First-principles data

DD-r2SCANH run on Mg₂Si (#225), selenium incorporated on the silicon sublattice, 1 in 16 finished: calculated widest gap in the density of states around EF = 0.358 eV, largest local magnetic moment (spin contribution) = 0.000 μ_B; vs measured: undoped Mg2Si (antifluorite, Fm-3m): band gap = 0.77 eV (0 K, indirect)